{"compound": "Ba2Ca2Au4BiSb3", "space_group": "Cm, #8", "method": "DFT-r2SCAN", "computed band gap [eV]": 0.00}
{"compound": "Y6Lu2O", "space_group": "Fm-3m, #225", "method": "DFT-PBEsol", "formation energy [eV/atom]": -0.64}
{"compound": "Ba5Sr3Ca2Zn2", "space_group": "Imm2, #44", "method": "DFT-r2SCAN", "density [g/cm³]": 3.322, "mean distance to the nearest neighbour [Å]": 3.820, "lattice constant a [Å]": 5.875, "lattice constant b [Å]": 5.901, "lattice constant c [Å]": 33.46, "mean distance from Ba to its 5 nearest neighbours [Å]": 3.805}
{"compound": "CdZn2SSe2", "space_group": "I-4m2, #119", "system": "(100)-oriented surface, thickness t = 6.0 Å", "method": "DFT-r2SCAN", "ionization energy [eV]": 5.80}
{"compound": "RbAg2Cl3", "system": "thin (010)-oriented layer, film thickness ~8 Å, plane indexed on the ordered lattice", "method": "DFT-r2SCAN", "ionization energy [eV]": 5.76}
{"compound": "CaGaBSnO6", "space_group": "R3", "method": "HISS", "hole mass (harmonic mean over directions) [m_e]": 1.305, "shear modulus (Hill average) [GPa]": 55.14, "Young's modulus (Hill average) [GPa]": 142.5, "highest zone-centre vibration of the computed cell [cm⁻¹]": 1171, "Poisson's ratio (Hill average)": 0.292, "longitudinal speed of sound in a polycrystal [km/s]": 6.331}
{"compound": "BiSb2GaTe6", "space_group": "P1, #1", "method": "rVV10", "remark": "doubtful: the cell's symmetry or starting geometry may have kept it from a lower structure", "density of states within about 0.4 eV of the Fermi level [states/eV per atom]": 0.309}
{"compound": "CoPtNi2Al4", "space_group": "I4/mmm, #139", "system": "neutral Co-on-Pt antisite defect, 32-site supercell", "method": "SCAN", "density of states within about 0.4 eV of the Fermi level [states/eV per atom]": 0.323, "spin polarisation near the Fermi level [%]": -1.54, "net spin moment of the cell [μB]": 7.496, "largest spin moment on one atom [μB]": 1.400}
{"compound": "Sr2HfZrO6", "space_group": "I4/m", "method": "DFT-r2SCAN", "remark": "doubtful", "hole mass (harmonic mean over directions) [m_e]": 2.281}
{"compound": "MgLa2YCo", "space_group": "P4/mmm, #123", "system": "neutral Y-site vacancy, 30-site supercell", "method": "DFT-HSE06", "density of states within about 0.4 eV of the Fermi level [states/eV per atom]": 0.897}
{"compound": "Zr2CrZn", "space_group": "P4/mmm, #123", "method": "DFT-r2SCAN", "lattice constant a [Å]": 3.297, "lattice constant c [Å]": 6.521}
{"compound": "RbK5P2", "space_group": "P3m1", "system": "(11-20) surface, 14.1 Å film", "method": "DFT-HSE06", "computed smallest direct gap [eV]": 0.396}